Computed values

Crystal & System & Method & Remark & Result \\
\hline
a-In–Ga–Zn–O with cation ratio In:Ga:Zn = 3:1:2 & O atom (bonded to 2 In and 2 Zn; to 1 In and 2 Zn without the defect; 2.87 Å from the defect) at an O vacancy (charge +2; the missing O was bonded to 1 In, 1 Ga and 2 Zn; nearest metals Zn at 2.3 Å, In at 2.7 Å, Zn at 2.7 Å, Ga at 2.9 Å and Ga at 3.3 Å) & r2SCAN & not checked against measurements; a learned potential made the glass; without the cell's charged background, about 0.2 eV higher per unit of positive charge; with the core hole its sign may differ & initial-state O 1s core-level binding energy shift relative to the O average in the defect-free film -0.60 eV; initial-state O 1s core-level shift (CLS) from the same atom's binding energy in the pristine structure 0.16 eV \\
a-In–Ga–Zn–O with cation ratio In:Ga:Zn = 2:1:1 & O atom (of a hydroxyl; neighbours Ga at 1.98 Å (which has 5 O), In at 2.32 Å (5 O), In at 2.34 Å (5 O); H at 0.986 Å; 0.99 Å from the defect) at interstitial H (charge +1; as a hydroxyl; nearest metals Ga at 2.4 Å, In at 2.7 Å, In at 2.8 Å, Ga at 2.9 Å and Zn at 3.0 Å) & r2SCAN & not checked against measurements; a learned potential made the glass; without the cell's charged background, about 0.2 eV higher per unit of positive charge; with the core hole its sign may differ & initial-state O 1s core-level binding energy shift relative to the O average in the defect-free film 0.80 eV; initial-state O 1s core-level shift (CLS) from the same atom's binding energy in the pristine structure 1.33 eV \\
a-In–Ga–Zn–O with cation ratio In:Ga:Zn = 1:2:1 & O atom (bonded to 1 In, 1 Ga and 1 Zn; 3.19 Å from the defect) at an O vacancy holding one H (charge -1; as H on metal; the missing O was bonded to 2 In and 1 Ga; nearest metals Ga at 1.6 Å, In at 1.9 Å, In at 2.3 Å, In at 3.2 Å and Zn at 3.3 Å) & r2SCAN & not checked against measurements; a learned potential made the glass; metals trap two of the electrons, and in HSE06 such forms are almost never as stable as charge +1; without the cell's charged background, about 0.2 eV higher per unit of positive charge; with the core hole its sign may differ & initial-state O 1s core-level binding energy shift relative to the O average in the defect-free film -0.63 eV; initial-state O 1s core-level shift (CLS) from the same atom's binding energy in the pristine structure -0.19 eV \\
amorphous InGaZnO4 (cooled at 270 K/ps) & O atom (bonded to 3 In and 1 Zn; 3.04 Å from the defect) at an O vacancy holding one H (charge +1; as H on metal; the missing O was bonded to 2 In, 1 Ga and 1 Zn; nearest metals Ga at 1.8 Å, In at 2.2 Å, In at 2.3 Å, Zn at 2.4 Å and In at 3.6 Å) & r2SCAN & not checked against measurements; a learned potential made the glass; without the cell's charged background, about 0.2 eV higher per unit of positive charge; with the core hole its sign may differ & initial-state O 1s core-level binding energy shift relative to the O average in the defect-free film -0.11 eV; initial-state O 1s core-level shift (CLS) from the same atom's binding energy in the pristine structure 0.27 eV \\
a-In–Ga–Zn–O with cation ratio In:Ga:Zn = 1:1:2 & O atom (bonded to 1 In, 1 Ga and 1 Zn; to 1 In, 1 Ga and 2 Zn without the defect; 1.51 Å from the defect) at interstitial H (charge -1; as a hydroxyl; nearest metals Ga at 2.3 Å, Zn at 2.4 Å, Zn at 2.5 Å, Ga at 2.6 Å and In at 2.8 Å) & r2SCAN & not checked against measurements; a learned potential made the glass; metals trap two of the electrons, and in HSE06 such forms are almost never as stable as charge +1; includes a lasting rearrangement of the glass; without the cell's charged background, about 0.2 eV higher per unit of positive charge; with the core hole its sign may differ & initial-state O 1s core-level binding energy shift relative to the O average in the defect-free film -0.07 eV; initial-state O 1s core-level shift (CLS) from the same atom's binding energy in the pristine structure -0.34 eV \\
a-In–Ga–Zn–O with cation ratio In:Ga:Zn = 5:1:3 & O atom (bonded to 2 In and 2 Zn; 2.44 Å from the defect) at interstitial H (charge -1; as H on metal; nearest metals Zn at 1.7 Å, In at 1.7 Å, Zn at 2.5 Å, In at 3.1 Å and In at 3.3 Å) & r2SCAN & not checked against measurements; a learned potential made the glass; usually not the lowest form at this charge; without the cell's charged background, about 0.2 eV higher per unit of positive charge; with the core hole its sign may differ & initial-state O 1s core-level binding energy shift relative to the O average in the defect-free film 0.00 eV; initial-state O 1s core-level shift (CLS) from the same atom's binding energy in the pristine structure -0.18 eV \\
indium gallium oxide (amorphous, 1 In per 1 Ga) & O atom (bonded to 1 In and 2 Ga; 3.03 Å from the defect) at an O vacancy holding one H (charge +1; as H on metal; the missing O was bonded to 3 In and 1 Ga; nearest metals Ga at 1.8 Å, In at 2.3 Å, In at 2.4 Å, Ga at 3.2 Å and In at 3.3 Å) & r2SCAN & not checked against measurements; a learned potential made the glass; without the cell's charged background, about 0.2 eV higher per unit of positive charge; with the core hole its sign may differ & initial-state O 1s core-level binding energy shift relative to the O average in the defect-free film 0.05 eV; initial-state O 1s core-level shift (CLS) from the same atom's binding energy in the pristine structure -0.20 eV \\
SiO2 on Si0.5Ge0.5(001) biaxially strained to the Si lattice constant & model's only O atom bonded to one H and one Si in the amorphous SiO2 in a stack & PBEsol on HSE06 geometries & atoms' shifts narrowly missed their lab check; one small model of the interface; the alloy is an ordered stand-in & O 1s initial-state CLS with respect to the average line position in the a-SiO2 interior -0.59 eV \\